Relaxed structures from a DFT study of Mg on Ga's site near the interface of amorphous HfO2 on amorphous InGa3Zn2O8

They can include metastable forms and reference structures, such as a clean host or a free molecule. Learned potentials proposed many of the starting structures, and made any amorphous part.

A periodic cell (Ga29Hf40In10MgO160Zn20, net moment 1 μB), relaxed in HSE06:
260
Lattice="11 0 0 0 11 0 0 0 25.96" pbc="T T T"
O 6.25 8.437 0.005
Ga 0.883 4.784 0.131
O 0.851 1.24 0.344
Mg 1.73 9.38 0.53
O 4.312 0 0.653
O 4.507 5.722 0.697
O 10.312 5.784 0.855
O 3.472 8.428 0.88
Zn 4.804 1.883 1.024
O 0.206 8.192 1.013
In 9.658 2.509 1.121
O 7.809 9.907 1.272
O 1.822 5.486 1.616
Zn 7.344 0.777 1.719
O 7.162 5.819 1.706
Zn 7.047 7.949 1.771
In 9.825 9.73 1.899
Ga 4.481 9.73 2.042
Zn 5.7 4.555 2.068
O 0.99 10.412 2.057
Ga 1.434 1.249 2.249
O 3.169 2.021 2.219
O 6.24 2.609 2.158
Ga 0.496 6.747 2.234
O 0.547 2.943 2.333
In 3.474 6.751 2.382
O 9.343 0.878 2.461
O 8.907 7.689 2.451
O 8.896 3.758 2.605
Ga 8.843 5.655 2.614
Zn 2.63 3.845 2.665
O 5.808 0.012 2.948
O 5.213 8.05 2.864
O 1.752 7.818 3.086
O 4.218 4.917 3.354
O 10.6 5.756 3.503
O 3.378 10.162 3.463
Zn 4.092 0.997 3.72
Zn 7.545 2.846 3.652
Ga 1.58 9.613 3.702
Ga 0.124 4.021 3.835
O 10.146 9.64 4.042
O 1.171 0.776 4.161
O 8.218 6 4.405
In 10.071 0.767 4.511
O 1.871 4.233 4.507
Ga 6.721 10.628 4.475
In 8.944 7.965 4.569
Ga 5.367 7.844 4.719
O 7.009 8.866 4.752
O 7.997 0.953 4.942
O 3.443 6.882 4.897
O 10.232 2.945 5.027
O 6.59 3.546 5.123
Ga 3.421 5.035 5.136
O 3.692 1.956 5.281
O 1.565 9.244 5.541
Ga 7.18 5.169 5.608
O 5.865 6.42 5.733
O 5.832 0.235 5.967
In 1.903 1.296 6.044
Ga 2.718 7.997 6.14
Zn 5.046 2.91 6.191
O 4.52 8.681 6.348
O 9.692 7.907 6.498
O 10.783 0.33 6.583
Zn 10.982 9.333 6.668
Ga 7.411 1.099 6.758
Ga 10.416 3.402 6.791
O 4.02 4.521 6.827
Ga 4.706 10.37 7.102
O 1.03 2.673 7.324
O 10.508 5.145 7.288
O 7.909 5.183 7.324
Zn 5.625 7.243 7.418
O 2.989 10.992 7.376
O 6.296 2.311 7.588
O 9.063 2.332 7.575
Ga 9.101 6.6 7.638
O 2.008 7.418 7.721
O 8.268 10.768 7.794
Ga 9.877 0.649 8.2
O 7.366 7.644 8.243
Zn 0.895 5.881 8.285
O 5.744 10.386 8.6
In 7.665 3.594 8.7
O 0.391 9.791 8.664
Ga 4.184 4.666 8.767
O 4.515 6.651 8.891
Ga 7.418 9.413 8.853
Ga 2.173 10.335 8.898
Zn 1.749 2.662 9.032
Zn 5.455 1.52 9.187
O 3.746 2.873 9.152
O 10.177 6.882 9.228
Ga 2.824 7.386 9.45
O 5.983 4.631 9.567
O 2.345 5.456 9.6
O 3.428 9.174 9.582
O 1.932 0.779 9.968
O 9.885 0.992 10.032
Ga 10.704 8.682 10.008
O 7.155 2.051 10.11
O 8.927 9.316 10.123
In 6.305 6.639 10.18
O 8.849 4.153 10.462
O 6.404 8.836 10.483
O 1.318 7.823 10.605
Ga 9.534 5.862 10.696
Ga 4.838 9.878 10.672
O 4.806 0.697 10.774
O 1.109 3.147 10.774
Ga 8.296 0.935 11.016
Zn 0.467 0.448 11.134
In 3.3 1.999 11.199
O 8.122 6.853 11.174
Ga 1.83 4.81 11.406
Zn 7.239 3.475 11.58
O 3.518 4.018 11.699
O 10.962 5.323 11.699
Ga 7.934 8.807 11.674
O 0.077 9.603 11.848
O 5.083 6.668 11.867
In 10.28 3.144 12.046
O 7.683 10.688 12.209
O 4.498 9.362 12.384
O 8.367 2.097 12.506
Ga 4.718 5.054 12.525
Ga 1.125 8.04 12.491
O 0 1.295 12.829
O 2.098 6.325 12.818
O 2.826 0.963 12.928
O 6.21 4.107 12.984
Zn 5.684 8.056 13.181
O 1.274 3.726 13.353
O 10.584 7.412 13.407
O 7.588 8.25 13.365
Zn 10.384 10.415 13.465
Zn 3.445 10.228 13.625
O 9.704 4.203 13.815
Hf 0.248 5.527 13.872
Hf 7.42 0.806 14.086
Hf 1.582 1.952 14.108
O 2.099 8.62 14.054
O 4.292 5.25 14.37
Zn 8.915 7.472 14.524
O 5.74 2.025 14.725
Hf 3.176 6.934 14.703
O 8.922 10.681 14.727
Hf 5.719 4.016 15.05
O 4.921 7.942 14.966
O 0.521 10.774 15.058
O 8.49 2.134 15.33
O 6.123 10.616 15.262
O 1.661 5.693 15.36
O 3.055 2.458 15.505
O 3.286 10.592 15.524
O 7.318 5.051 15.592
O 10.076 5.948 15.616
O 0.444 2.164 15.781
Hf 9.124 4.093 15.804
Hf 9.951 0.845 16.097
Hf 4.613 0.973 16.119
O 7.96 7.883 16.16
Hf 1.573 9.456 16.155
Hf 6.17 8.86 16.415
O 2.711 7.685 16.597
O 10.997 8.108 16.717
O 5.408 3.965 17.039
O 10.965 4.113 17.046
Hf 0.68 6.198 17.073
Hf 1.844 2.983 17.161
O 10.104 10.386 17.498
O 5.969 1.219 17.605
O 5.49 7.2 17.554
O 8.447 4.286 17.72
Hf 9.137 8.49 17.744
Hf 6.853 5.633 17.804
O 9.543 1.846 17.865
O 3.508 1.863 17.887
O 4.939 9.733 17.887
O 7.489 9.691 17.892
O 2.148 10.084 17.903
O 2.182 4.833 18.001
Hf 3.692 8.093 18.43
O 1.064 1.772 18.583
O 8.245 6.849 18.691
Hf 5.296 2.845 18.794
Hf 10.063 3.663 18.891
O 10.761 5.772 18.907
O 1.67 7.52 18.993
Hf 10.084 0.437 19.235
Hf 6.423 10.94 19.198
Hf 2.696 0.489 19.316
O 6.101 4.766 19.422
O 10.135 8.43 19.549
O 3.851 6.463 19.661
O 6.93 2.106 19.799
Hf 1.799 5.632 19.913
O 4.656 0.942 19.971
O 3.294 9.435 20.083
O 8.382 10.801 20.105
O 0.768 10.79 20.195
O 0.748 3.908 20.296
O 8.884 4.539 20.28
O 9.87 2.098 20.431
O 4.198 3.457 20.411
Hf 9.473 6.505 20.456
Hf 0.96 8.768 20.504
O 6.15 9.732 20.889
O 2.406 1.582 21.123
Hf 4.76 5.339 21.173
Hf 7.619 3.276 21.277
O 0.42 6.788 21.279
O 8.066 7.666 21.34
Hf 0.596 2.275 21.463
O 2.678 5.604 21.733
Hf 8.085 9.62 21.782
Hf 4.377 9.058 21.864
Hf 4.263 2.027 21.962
O 6.66 4.93 21.971
O 5.277 7.191 22.039
O 10.285 9.362 21.964
O 2.294 8.446 22.11
O 6.258 2.167 22.511
O 9.146 5.702 22.538
O 4.31 10.972 22.509
O 8.719 2.798 22.914
O 4.293 4.004 22.868
Hf 7.239 6.682 22.976
O 0.385 0.94 23.142
O 0.55 3.435 23.083
Hf 1.671 6.778 23.069
O 7.104 8.745 23.436
O 8.66 10.763 23.423
Hf 10.665 10.148 23.706
Hf 9.752 4.3 23.819
O 3.294 1.771 23.934
O 4.157 8.975 24.047
O 0.569 8.286 24.148
Hf 7.141 2.229 24.41
O 3.133 6.34 24.381
O 0.318 5.769 24.451
O 5.826 5.968 24.48
Hf 1.384 2.075 24.565
Hf 4.037 10.93 24.55
O 6.123 0.332 24.691
Hf 4.174 4.477 24.763
O 8.438 6.778 24.769
O 8.129 3.964 25.043
O 1.853 10.711 24.991
Hf 7.537 9.906 25.107
O 5.468 3.014 25.408
O 2.356 3.784 25.413
Hf 10.231 7.35 25.388
Hf 4.614 7.472 25.353
O 9.587 9.4 25.355
O 10.759 3.334 25.512
Zn 7.285 5.518 25.794
O 8.229 1.338 25.906

A periodic cell (Ga29Hf40In10MgO160Zn20, charge -1), relaxed in HSE06:
260
Lattice="11 0 0 0 11 0 0 0 25.96" pbc="T T T"
O 6.245 8.44 0.007
Ga 0.856 4.812 0.143
O 0.608 1.342 0.446
Mg 1.732 9.421 0.486
O 4.26 10.988 0.637
O 4.501 5.702 0.69
O 10.271 5.82 0.896
O 3.463 8.423 0.872
Zn 4.782 1.867 0.995
O 0.231 8.205 1.008
In 9.77 2.437 1.114
O 7.813 9.929 1.256
O 1.806 5.528 1.611
Zn 7.345 0.801 1.702
O 7.157 5.816 1.694
Zn 7.05 7.956 1.757
In 9.835 9.748 1.889
Zn 5.681 4.554 2.045
Ga 4.47 9.727 2.031
O 1.013 10.41 2.051
Ga 1.394 1.275 2.187
O 3.152 2.017 2.194
O 6.206 2.61 2.155
Ga 0.499 6.784 2.249
O 0.605 3.034 2.415
In 3.466 6.753 2.37
O 8.904 7.712 2.424
O 9.325 0.866 2.497
Ga 8.873 5.645 2.545
O 8.925 3.747 2.553
Zn 2.589 3.84 2.69
O 5.808 0.011 2.93
O 5.211 8.043 2.853
O 1.762 7.825 3.12
O 4.197 4.914 3.35
O 10.597 5.804 3.53
O 3.398 10.153 3.482
Zn 7.555 2.894 3.592
Zn 4.079 1.004 3.682
Ga 1.587 9.632 3.698
Ga 0.127 4.075 3.887
O 10.169 9.627 4.047
O 1.165 0.78 4.149
O 8.21 5.989 4.355
In 10.072 0.769 4.513
In 8.953 7.945 4.539
Ga 6.721 10.625 4.457
O 1.87 4.272 4.576
Ga 5.373 7.838 4.707
O 7.012 8.861 4.742
O 3.471 6.893 4.905
O 8.007 0.919 4.965
O 10.22 2.965 5.041
O 6.619 3.532 5.106
Ga 3.44 5.048 5.143
O 3.703 1.959 5.26
Ga 7.199 5.164 5.582
O 1.581 9.265 5.551
O 5.884 6.416 5.725
O 5.831 0.224 5.962
In 1.914 1.3 6.02
Ga 2.726 8.007 6.134
Zn 5.068 2.901 6.161
O 4.531 8.675 6.363
O 9.688 7.896 6.484
O 10.78 0.328 6.588
Zn 10.97 9.334 6.635
Ga 7.407 1.074 6.754
Ga 10.424 3.393 6.803
O 4.058 4.517 6.828
Ga 4.709 10.366 7.101
O 1.043 2.664 7.322
O 10.514 5.137 7.303
O 7.917 5.177 7.308
O 2.999 0.006 7.377
Zn 5.633 7.234 7.409
O 6.303 2.302 7.581
O 9.078 2.328 7.594
Ga 9.109 6.592 7.631
O 2.022 7.408 7.716
O 8.267 10.76 7.809
Ga 9.879 0.642 8.203
Zn 0.91 5.877 8.278
O 7.369 7.634 8.25
O 5.743 10.382 8.606
In 7.673 3.587 8.688
O 0.394 9.781 8.658
Ga 4.201 4.659 8.758
O 4.526 6.645 8.892
Ga 7.421 9.405 8.858
Ga 2.173 10.332 8.884
Zn 1.761 2.651 9.028
Zn 5.456 1.521 9.185
O 3.756 2.87 9.158
O 10.181 6.878 9.226
Ga 2.833 7.38 9.445
O 5.998 4.624 9.566
O 2.354 5.452 9.6
O 3.429 9.171 9.578
O 1.937 0.77 9.965
O 9.888 0.979 10.037
Ga 10.711 8.672 10.003
O 7.16 2.046 10.106
O 8.935 9.305 10.128
In 6.312 6.634 10.179
O 8.857 4.146 10.458
O 6.411 8.832 10.486
O 1.324 7.815 10.606
Ga 9.541 5.856 10.692
Ga 4.842 9.878 10.664
O 4.81 0.697 10.777
O 1.118 3.14 10.77
Ga 8.299 0.931 11.019
Zn 0.472 0.434 11.13
In 3.299 1.993 11.203
O 8.129 6.843 11.176
Ga 1.837 4.804 11.403
Zn 7.241 3.471 11.571
O 3.523 4.012 11.706
O 10.968 5.316 11.698
Ga 7.943 8.8 11.678
O 5.091 6.66 11.868
O 0.084 9.593 11.854
In 10.282 3.141 12.046
O 7.688 10.681 12.211
O 4.505 9.358 12.377
O 8.366 2.095 12.506
Ga 4.723 5.049 12.532
Ga 1.129 8.03 12.492
O 10.993 1.286 12.817
O 2.105 6.315 12.821
O 2.815 0.947 12.923
O 6.218 4.104 12.981
Zn 5.69 8.054 13.181
O 1.272 3.711 13.35
O 10.589 7.399 13.409
O 7.596 8.239 13.367
Zn 10.393 10.413 13.468
Zn 3.45 10.219 13.622
O 9.707 4.197 13.818
Hf 0.255 5.516 13.877
Hf 7.42 0.798 14.092
Hf 1.567 1.93 14.11
O 2.103 8.612 14.052
O 4.305 5.243 14.378
Zn 8.921 7.457 14.532
O 5.734 2.019 14.724
Hf 3.182 6.927 14.708
O 8.934 10.68 14.726
O 4.925 7.937 14.964
Hf 5.742 4.012 15.054
O 0.546 10.801 15.058
O 8.476 2.127 15.335
O 6.132 10.61 15.263
O 1.666 5.684 15.365
O 3.031 2.429 15.504
O 3.302 10.575 15.52
O 7.338 5.043 15.595
O 10.085 5.939 15.619
O 0.401 2.201 15.759
Hf 9.148 4.077 15.82
Hf 9.95 0.848 16.104
Hf 4.612 0.969 16.123
O 7.97 7.888 16.162
Hf 1.579 9.456 16.16
Hf 6.174 8.854 16.426
O 2.715 7.682 16.596
O 0.003 8.107 16.714
O 5.413 3.95 17.035
O 10.971 4.118 17.064
Hf 0.689 6.199 17.087
Hf 1.836 2.983 17.157
O 5.497 7.186 17.55
O 10.116 10.385 17.496
O 5.965 1.208 17.606
O 8.455 4.281 17.724
Hf 6.861 5.62 17.813
Hf 9.141 8.491 17.755
O 9.542 1.847 17.868
O 3.509 1.871 17.887
O 4.944 9.716 17.889
O 7.494 9.689 17.898
O 2.163 10.088 17.893
O 2.189 4.829 18.002
Hf 3.694 8.082 18.437
O 1.064 1.751 18.546
O 8.245 6.845 18.69
Hf 5.289 2.833 18.804
Hf 10.072 3.66 18.913
O 10.762 5.771 18.912
O 1.672 7.513 18.988
Hf 10.107 0.439 19.239
Hf 6.434 10.946 19.215
Hf 2.698 0.489 19.323
O 6.106 4.747 19.424
O 10.14 8.426 19.553
O 3.851 6.447 19.657
O 6.933 2.09 19.793
Hf 1.8 5.627 19.921
O 4.651 0.936 19.968
O 3.296 9.426 20.079
O 8.401 10.803 20.104
O 0.788 10.774 20.18
O 0.756 3.901 20.295
O 8.884 4.532 20.289
O 9.904 2.092 20.433
O 4.204 3.449 20.427
Hf 9.471 6.506 20.469
Hf 0.967 8.763 20.519
O 6.163 9.756 20.905
O 2.388 1.594 21.12
Hf 4.753 5.336 21.19
Hf 7.596 3.278 21.281
O 0.423 6.779 21.278
O 8.069 7.683 21.33
Hf 0.591 2.295 21.527
O 2.678 5.602 21.737
Hf 8.118 9.634 21.797
Hf 4.391 9.061 21.866
Hf 4.229 2.034 22.005
O 6.655 4.935 21.972
O 5.288 7.194 22.009
O 10.319 9.383 21.969
O 2.3 8.431 22.112
O 6.238 2.17 22.503
O 9.146 5.741 22.524
O 4.268 10.979 22.509
O 8.724 2.799 22.882
O 4.278 4.008 22.884
Hf 7.24 6.695 22.975
O 0.55 3.467 23.114
Hf 1.657 6.771 23.084
O 0.341 0.98 23.189
O 7.117 8.75 23.431
O 8.676 10.763 23.431
Hf 10.719 10.145 23.737
Hf 9.725 4.314 23.812
O 3.237 1.785 23.965
O 4.204 8.941 24.01
O 0.546 8.26 24.131
Hf 7.115 2.222 24.413
O 3.11 6.331 24.396
O 0.301 5.794 24.474
O 5.805 5.983 24.463
Hf 3.906 10.895 24.537
O 6.115 0.336 24.704
Hf 1.308 2.044 24.685
Hf 4.131 4.464 24.788
O 8.428 6.782 24.77
O 1.883 10.613 24.849
O 8.049 3.997 24.955
Hf 7.524 9.933 25.099
Hf 4.616 7.474 25.342
O 5.443 3.014 25.412
Hf 10.214 7.366 25.402
O 9.602 9.415 25.362
O 10.685 3.449 25.491
O 2.322 3.77 25.462
Zn 7.255 5.523 25.784
O 8.229 1.372 25.906

A periodic cell (Ga30Hf40In10O160Zn20), relaxed in r2SCAN:
260
Lattice="11 0 0 0 11 0 0 0 25.96" pbc="T T T"
O 0.039 0.961 0.031
Ga 0.891 4.836 0.079
Ga 1.825 9.521 0.647
O 4.41 10.995 0.577
O 4.5 5.719 0.691
Zn 4.774 1.893 0.818
O 3.399 8.406 0.796
O 10.319 5.902 0.88
O 0.368 8.37 0.999
O 0.571 0.169 1.147
In 9.666 2.42 1.111
O 7.5 10.005 1.339
O 1.804 5.516 1.574
O 7.121 5.832 1.701
Zn 7.219 0.879 1.752
Zn 6.938 7.987 1.816
In 9.602 9.807 1.77
Ga 4.334 9.847 2.05
O 3.224 2.131 2.089
Zn 5.71 4.547 2.123
Ga 0.478 6.765 2.224
O 6.075 2.503 2.314
O 0.575 2.836 2.33
O 8.876 7.77 2.345
In 3.471 6.734 2.39
O 2.451 10.243 2.424
O 9.19 0.857 2.531
Ga 1.645 1.217 2.455
O 8.867 3.738 2.537
Zn 2.571 3.913 2.572
Ga 8.818 5.639 2.562
O 5.039 8.17 2.893
O 1.712 7.733 3.181
O 5.366 10.972 3.191
O 4.206 4.875 3.348
O 10.56 5.739 3.469
Zn 4.626 1.804 3.572
Zn 7.74 2.771 3.778
Ga 0.097 3.99 3.796
Ga 1.323 9.449 3.825
O 10.398 9.589 3.822
O 1.173 0.637 4.159
O 8.172 6.025 4.319
O 1.839 4.211 4.448
In 8.986 7.959 4.51
Ga 6.609 10.621 4.499
In 10.049 0.74 4.553
O 7.026 8.855 4.636
Ga 5.373 7.829 4.739
O 7.948 0.936 4.944
O 3.448 6.824 4.921
O 10.155 2.942 4.99
O 6.562 3.545 5.053
Ga 3.397 4.96 5.149
O 3.74 2.113 5.193
Ga 7.198 5.154 5.567
O 1.683 9.249 5.616
O 5.894 6.409 5.74
In 2.014 1.274 6.015
O 5.843 0.197 6.065
Ga 2.767 7.912 6.215
Zn 5.07 2.951 6.282
O 9.747 7.904 6.441
O 4.553 8.649 6.383
O 10.803 0.279 6.561
Ga 7.427 1.055 6.806
Ga 10.443 3.388 6.772
Zn 0.053 9.289 6.759
O 4.007 4.534 6.867
Ga 4.733 10.316 7.2
O 1.082 2.672 7.262
O 10.542 5.142 7.266
O 7.937 5.168 7.278
O 3.041 0.02 7.414
Zn 5.68 7.191 7.446
O 6.324 2.316 7.602
O 9.107 2.301 7.571
Ga 9.133 6.598 7.61
O 1.986 7.423 7.783
O 8.308 10.731 7.825
Ga 9.926 0.618 8.223
Zn 0.917 5.832 8.321
O 7.423 7.624 8.251
In 7.715 3.592 8.687
O 0.39 9.812 8.694
O 5.78 10.378 8.694
Ga 4.181 4.658 8.814
O 4.541 6.641 8.911
Ga 7.461 9.388 8.9
Ga 2.191 10.335 8.917
Zn 1.738 2.643 9.008
Zn 5.455 1.539 9.209
O 3.753 2.849 9.154
O 10.207 6.883 9.218
Ga 2.85 7.38 9.499
O 6.008 4.595 9.617
O 2.368 5.451 9.635
O 3.463 9.174 9.578
O 1.936 0.777 9.982
Ga 10.723 8.672 10.041
O 9.9 1.002 10.066
O 7.18 2.03 10.089
In 6.33 6.616 10.216
O 8.954 9.306 10.173
O 8.87 4.148 10.465
O 6.434 8.798 10.526
O 1.341 7.835 10.639
Ga 9.556 5.866 10.687
Ga 4.883 9.888 10.672
O 4.848 0.714 10.825
O 1.11 3.135 10.755
Ga 8.294 0.907 11.028
Zn 0.479 0.448 11.162
In 3.298 1.988 11.209
O 8.15 6.836 11.231
Ga 1.832 4.783 11.429
Zn 7.179 3.458 11.527
O 3.534 4.013 11.704
O 10.979 5.331 11.701
Ga 7.958 8.775 11.726
O 5.052 6.69 11.876
O 0.092 9.616 11.887
In 10.238 3.139 12.001
O 7.695 10.658 12.237
O 4.501 9.372 12.388
O 8.303 2.095 12.516
Ga 4.716 5.067 12.529
Ga 1.132 8.055 12.52
O 10.944 1.305 12.838
O 2.777 0.937 12.934
O 2.111 6.335 12.852
O 6.24 4.152 12.97
Zn 5.671 8.063 13.191
O 1.289 3.733 13.328
O 10.582 7.415 13.422
O 7.574 8.233 13.424
Zn 10.335 10.413 13.47
Zn 3.448 10.23 13.628
O 9.709 4.193 13.814
Hf 0.245 5.526 13.869
Hf 7.397 0.815 14.077
Hf 1.533 1.951 14.096
O 2.097 8.631 14.087
O 4.296 5.243 14.384
Zn 8.904 7.426 14.551
O 5.707 2.034 14.688
Hf 3.168 6.92 14.713
O 8.898 10.681 14.749
Hf 5.755 4.028 15.02
O 4.901 7.951 14.978
O 0.511 10.814 15.056
O 8.443 2.148 15.339
O 6.096 10.624 15.26
O 1.655 5.661 15.377
O 3.007 2.445 15.495
O 3.287 10.584 15.53
O 7.341 5.08 15.578
O 10.067 5.965 15.617
O 0.373 2.22 15.761
Hf 9.136 4.088 15.802
Hf 9.921 0.864 16.1
Hf 4.585 1.001 16.095
Hf 1.554 9.479 16.134
O 7.926 7.859 16.186
Hf 6.154 8.877 16.407
O 2.67 7.672 16.611
O 10.973 8.133 16.704
O 5.409 3.972 17.007
Hf 1.819 3.016 17.141
O 10.957 4.146 17.06
Hf 0.678 6.235 17.071
O 10.104 10.406 17.502
O 5.943 1.232 17.586
O 5.46 7.212 17.552
O 8.438 4.301 17.715
Hf 9.124 8.515 17.738
Hf 6.853 5.667 17.77
O 3.486 1.893 17.88
O 9.505 1.86 17.877
O 4.929 9.741 17.909
O 7.487 9.73 17.878
O 2.123 10.117 17.889
O 2.18 4.845 18.025
Hf 3.672 8.107 18.416
O 1.032 1.826 18.577
O 8.233 6.874 18.695
Hf 5.28 2.877 18.765
Hf 10.049 3.676 18.886
O 10.753 5.797 18.908
O 1.642 7.548 18.999
Hf 10.044 0.443 19.244
Hf 6.398 10.962 19.183
Hf 2.672 0.52 19.294
O 6.062 4.813 19.387
O 10.118 8.477 19.554
O 3.828 6.498 19.671
O 6.921 2.134 19.762
Hf 1.776 5.652 19.914
O 4.636 0.957 19.965
O 3.244 9.453 20.075
O 8.341 10.832 20.121
O 8.851 4.559 20.25
O 0.745 10.832 20.194
O 0.711 3.939 20.347
O 4.174 3.47 20.388
Hf 9.456 6.522 20.439
O 9.829 2.115 20.452
Hf 0.95 8.808 20.504
O 6.126 9.741 20.887
O 2.38 1.619 21.097
Hf 4.755 5.342 21.142
Hf 7.642 3.259 21.256
O 0.39 6.831 21.284
O 8.057 7.696 21.332
Hf 0.572 2.281 21.47
O 2.653 5.626 21.739
Hf 4.367 9.051 21.82
Hf 8.065 9.647 21.8
Hf 4.234 2.03 21.938
O 6.654 4.912 21.944
O 5.292 7.185 22.004
O 10.22 9.472 21.979
O 2.267 8.477 22.134
O 6.245 2.159 22.458
O 9.136 5.692 22.484
O 4.232 10.972 22.457
O 8.73 2.802 22.927
O 4.262 3.988 22.854
Hf 7.229 6.672 22.939
O 0.444 0.893 23.148
O 0.538 3.4 23.139
Hf 1.628 6.807 23.052
O 7.128 8.729 23.458
O 8.601 10.814 23.488
Hf 10.575 10.196 23.765
O 3.187 1.748 23.942
Hf 9.692 4.363 23.853
O 4.247 8.933 23.975
O 0.387 8.291 24.07
Hf 7.147 2.205 24.355
O 5.795 5.942 24.433
O 3.086 6.32 24.374
O 0.293 5.8 24.456
Hf 3.956 10.88 24.485
O 6.065 0.349 24.582
Hf 1.284 2.089 24.591
Hf 4.142 4.472 24.739
O 8.477 6.665 24.728
O 8.08 3.966 25.038
O 1.995 10.489 25.034
Hf 7.393 9.935 25.127
Hf 4.595 7.45 25.308
O 5.479 3.034 25.365
O 2.337 3.745 25.44
Hf 10.18 7.407 25.415
O 10.74 3.403 25.54
O 9.441 9.395 25.479
Zn 7.207 5.52 25.785
O 8.109 1.332 25.929
O 6.268 8.33 25.937
